DFT results

- InP (F-43m), ordered alloy with Sn on 1 of 8 In sites, neutral In7SnP8 cell of symmetry F-43m: r2SCAN meta-GGA (remark: good to about 1 Å³) solute-induced change in volume ΔV per atom of tin, referenced to the pure matrix 7.6 Å3
- Ni(CH2CHCH2)Cp adsorbed on Ni-terminated δ-Ni2Si(100) (axes b < a < c) precovered with 5.7 CH3 per nm², 1.05 nm² cell: rev-vdW-DF2 (remark: this method missed its lab check on clean surfaces; it binds differently on the clean surface) change in adsorption energy relative to the clean surface (positive = weaker binding) 2.61 eV
- clean C54 TiSi2(001) surface, Si atom (bonded to 2 Cl, and to 2 Si and 2 Ti of the surface) of intact adsorbed SiCl2, adsorbed at a surface density of 0.64 × 10¹⁴ per cm²: RPBE ΔSCF on r2SCAN+rVV10 geometries (remark: not checked against measurements; the thin slab distorts; the surface is metastable, as it has a lower form; at best metastable, as a reacted form is lower) EB(Si 2p3/2) + Φ(adsorbate-free surface) − EB(Si 2p3/2 of Si bonded to 2 Cl in gas-phase SiCl2) -4.95 eV
- melt-quenched amorphous InGaZnO4 (quench rate 270 K/ps), O atom (of a hydroxyl; neighbours Ga at 1.85 Å (which has 4 O), Zn at 2.00 Å (4 O); H at 0.974 Å; 0.97 Å from the defect) at interstitial H (charge +1; as a hydroxyl; nearest metals Ga at 2.4 Å, Zn at 2.5 Å, Ga at 3.2 Å, Ga at 3.3 Å and In at 3.4 Å): LAK ΔSCF on r2SCAN geometries (remark: a learned potential made the glass; without the cell's charged background, about 0.2 eV higher per unit of positive charge) O 1s core-level binding energy shift relative to the O average in the defect-free film 2.23 eV
- m-Hf0.5Zr0.5O2 (110) slab in vacuum (P21/c, 8 cation layers), alternating Hf and Zr planes, 3 O adsorbed as peroxide on each surface per 38 Å² cell: r2SCAN+rVV10 (remark: not checked against measurements) deviation of the cation interplanar spacing d_7,8 from its bulk value (planes indexed from the higher-vacuum-level surface) -8.7 %
- SiHCl3(a) → SiCl3(a) + H(a) on Si-terminated TaSi2(10-12) predosed to a coverage of 7.9 Cl atoms/nm², simulation cell of 1.53 nm² in the surface plane: harmonic transition-state theory on optB88-vdW//rev-vdW-DF2 (remark: the same calculation in rev-vdW-DF2 missed its lab check on clean surfaces' barriers; the surface itself rearranges; the layer rearranges into a lower form than its reference; counts from the reactant's rearranged layer; the top may be too high, as its layer is in a higher form than the reactant's; may include a further rebuilding of the surface; may be too fast, as any rise to the separated fragments isn't counted) log10 of the forward rate constant in s⁻¹ at 200 °C -3.1, log10 of the forward rate constant in s⁻¹ at 300 °C -0.5, log10 of the forward rate constant in s⁻¹ at 400 °C 1.4
- HfN (hafnium nitride) (No. 225), pure shear stress on the (110) plane in the [1-10] direction: DFT (PBEsol) (remark: not checked against measurements; in r2SCAN an instability sets in before the peak) critical engineering shear strain at the stress peak 16.3 %
- CH3* on Ir(211) with C5H5 preadsorbed at 1.6 nm⁻², simulation cell of 1.82 nm² in the surface plane: rev-vdW-DF2 (remark: this method missed its lab check on clean surfaces) adsorption energy E_ads (negative = bound) -2.59 eV
- a bilayer of GaSe-type GaInS2 (S-In-Ga-S from the bottom) on SnSe2 sliding from AbC AbbA to AbC BccB stacking, sites lettered from the bottom, anions in capitals, strained to a common lattice: optB86b-vdW (remark: not checked against measurements) in-plane lattice constant 3.774 Å, shift in the vacuum electrostatic potential step, Δ(V_above − V_below) 4.6 mV, switchable vertical polarization in 2D (half the absolute difference in areal dipole density between the two states) 0.021 pC/m
- MoO2Cl2 adsorbed on Ge(100)-(2×1), with one SH and one H on each dimer, and every SH on the same side of the row, coverage 0.78 per nm², intact: r2SCAN+rVV10 net QTAIM charge of the adsorbate -0.22 e, ΔE_vac on adsorption 0.33 eV
- 2-atom Fe nanocluster on ML h-BN, lowest-energy structure lying parallel to the surface: r2SCAN+rVV10 min. d(Fe–Fe), intracluster 2.13 Å, shortest bond length to surface N 2.12 Å, Bader net charge on the supported cluster (positive = electron-deficient) 0.36 e, ms of the cluster (Hirshfeld, net) 6.2 μB, E_adh, frozen free-cluster reference (positive = bound) 0.59 eV
- TiAl (P4/mmm), He trapped at a vacancy of Al, He next to 5 Ti and 7 Al, one Ti atom moved from its own site to a site of Al: r2SCAN meta-GGA (remark: run without spin, though r2SCAN would give the crystal moments) minimum He-Ti distance 2.79 Å, minimum He-Al distance 2.84 Å, He offset from the closest perfect-lattice Ti position (a vacancy) 0.01 Å
- beta-silicon nitride, Ti–H defect pair (Ti_Si–H_i), most stable configuration of each charge state: r2SCAN meta-GGA (remark: not checked against measurements) minimum principal component of the elastic dipole tensor, charge state -1, Fermi level at the valence band maximum (positive for expansion) 9.2 eV, intermediate principal value of the force dipole tensor (elastic dipole, positive for dilation of the crystal) in the -1 charge state, EF at the valence band top 16.9 eV, largest principal value of the elastic dipole tensor in charge state -1 with the Fermi level at the VBM (positive for lattice expansion) 21.6 eV
- the reaction Si3H8* → SiH3SiHSiH3* + H* on Co/Si-terminated CoSi(100) precovered with 3.4 CO per nm², 1.17 nm² cell: rev-vdW-DF2 (remark: this method missed its lab check on clean surfaces' barriers; the barrier may be too low, as DFT didn't follow the whole path; the clean surface's value is doubtful) ΔΔE_TS (covered − clean, each vs. gas phase) 0.90 eV
- Ti substituting for Ta in amorphous Ta40W35Si25, averaged over the different sites: RPBE on r2SCAN geometries (remark: not checked against measurements; a learned potential made the glass; only 2 sites gave a value) E_f of the substitutional defect relative to bulk Ti and bulk Ta -0.42 eV
- Se substituting for Cu at the Σ5 (210)[001] symmetric tilt grain boundary in fcc Cu, one Se atom per 0.14 nm² of boundary, pulled along its normal at 0 K with the lateral lattice held, 30-site bicrystal 3.6 Å across at its narrowest with boundaries 12 Å apart, strain counted from the clean bicrystal's length, tension positive: r2SCAN meta-GGA tensile stress at 0% strain -8.1 GPa, tensile stress at 3% strain -3.0 GPa, tensile stress at 6% strain 2.1 GPa, tensile stress at 9% strain 6.1 GPa
- a-InGaO (In:Ga = 1:1), O atom (bonded to 1 In and 2 Ga; 2.91 Å from the defect) at an O vacancy holding two H (charge +2; as one H on metal and a hydroxyl; the missing O was bonded to 2 In and 1 Ga; nearest metals Ga at 1.8 Å, In at 2.3 Å, In at 2.9 Å, In at 3.7 Å and Ga at 3.7 Å): LAK on r2SCAN geometries (remark: such values missed their lab check; a learned potential made the glass) NQCC C_Q for ¹⁷O 5.81 MHz
- monoclinic ZrO2 (P21/c), P on O's site, on the 4e site with 3 Zr + 1 O neighbours at a mean 2.21 Å: DD-RSH-CAM (remark: this method missed its lab check) upper limit of the stable charge-state range 7 e
- the aqueous cleavage of the Sc-O bond of Sc(OH)2(H2O)-OSc(OH)2(H2O) (a cluster model of Sc2O3) by HF with H3O⁺, 3 further explicit waters, etchant at 1 mol/L, its parts already together, a path on which the metal first binds the new group: ωB97M-V/SMD//B3LYP-D4 (remark: this method missed its lab check; the metal has fewer neighbors than in many solids, so may react far more easily than its film; the metal may hold too few waters; ωB97M-V's barriers on metals are below measured ones; forms with a further bridge, which can be much lower, were left out) Gibbs free energy barrier at 25 °C (largest rise from the reactants or any preceding minimum) 47.4 kJ mol⁻¹, log10 of the reaction rate per bond in 1/s from the Eyring equation at 25 °C with the preassociated etchant complex at 1 M 4.5
- GaP (gallium phosphide) (No. 216), substitutional Ni on the Ga site at the Ga-core 30° Shockley partial, Burgers vector 1/6⟨112⟩, line along ⟨110⟩, glide plane (111), core structure: glide set, with its core atoms paired along the line, one defect per 15.4 Å of line: r2SCAN meta-GGA (remark: this method missed its lab check in Si) Eb to the dislocation (Eb > 0 attractive), EF at midgap, q_core = 0, q_bulk = -1 0.40 eV, defect–dislocation binding energy for q = 0, positive for attraction 0.85 eV, defect–dislocation binding energy for q = -1, positive for attraction 0.00 eV
- a free-standing (110) film of 8 cation layers cut from tetragonal (P42/nmc) HfO2, indexed on a 3.6 × 3.6 × 5.2 Å cell, in-plane lattice relaxed, with areas as cut, bare: HSE06 on r2SCAN+rVV10 geometries (remark: not checked against measurements) magnitude of the vacuum potential step across the slab 0.09 eV
- In-Ga-Zn oxide (amorphous, 1:2:1 metal atomic ratio), O atom (neighbours Ga at 1.93 Å (which has 4 O), Ga at 1.93 Å (4 O), Zn at 1.99 Å (4 O), Zn at 2.20 Å (4 O); 2.36 Å from the defect) at an O vacancy (charge +2; the missing O was bonded to 1 In, 2 Ga and 1 Zn; nearest metals In at 2.2 Å, Ga at 2.3 Å, Ga at 2.3 Å, Zn at 2.4 Å and Ga at 3.2 Å), broadened by 1 eV, energy scale aligned to the experimental peak of ZnO: r2SCAN with a full core hole (remark: not checked against measurements; a learned potential made the glass; includes a lasting rearrangement of the glass) O K-edge XANES peak height (absolute cross section, peak 1 of 2) 1.71 Mb, σ_abs at O K-edge peak 2 of 2 0.38 Mb
- reaction ZrI4* + Al* → ZrI3* + AlI* on Al-terminated D023-ZrAl3(110): optB88-vdW//rev-vdW-DF2 (remark: the same calculation in rev-vdW-DF2 missed its lab check; the saddle is only one stage's, and another may be higher; DFT didn't follow the whole path) activation energy relative to the separately adsorbed reactants 0.63 eV
- Si–O bond-breaking reaction between the F⁻ ion and Si(OH)2F-OH under aqueous conditions, plus 3 explicit H2O, etchant conc. 1 M, proceeding associatively: PBE0-D3(BJ)/SMD//B3LYP-D4 (remark: this method missed its lab check) log₁₀(k_TST/s⁻¹) per bond (25 °C, [etchant] = 1 M) -0.3